Computed values

- iron monoaluminide [Pm-3m, cubic], gallium atom occupying an aluminum lattice site (GaAl), 1 in 16: optB86b-vdW density of states N(E) averaged over approximately EF ± 0.4 eV 1.133 states/eV per atom, spin polarization near the Fermi level -45.04 %, total magnetic moment per cell 10.05 μ_B, max. atomic spin moment ms 1.248 μ_B
- NbWS3Se [P3m1]: DFT-LDA density of states N(E) averaged over approximately EF ± 0.4 eV 0.389 states/eV per atom